{"formula": "Cd2STe", "sg": "No. 156", "xc": "PBEsol+D3", "theoretical band gap [eV]": 0.00}
{"formula": "(10-10) Al2S3 surface", "sg": "No. 167", "case": "7.0 Å thick", "xc": "DFT-HSE06", "theoretical band gap [eV]": 3.23, "measured": "bulk Al2S3 (wurtzite): band gap 4.1 eV (298 K)"}